Simulation summary

MnBiS$_{2}$Cl (C2/m) (+2% biaxial strain in the (001) plane) was studied in DFT (PBEsol), where its net magnetization equals 1.0 μB per atom.

NbRuS$_{4}$ (P2$_{1}$/c) (at 5 GPa) was studied in DFT (PBEsol), where its average volume per atom equals 16 Å³ per atom.

Within DFT-LDA, B$_{3}$AlN$_{2}$As$_{2}$ (P3m1) is found to have a mean density of states in a window of roughly ±0.2 eV centred on E$_{F}$ of 0.022 states/eV per atom.

Within LAK, BaAl2SnO6 (R32) is found to have a theoretical minimum direct energy gap of 0.983 eV.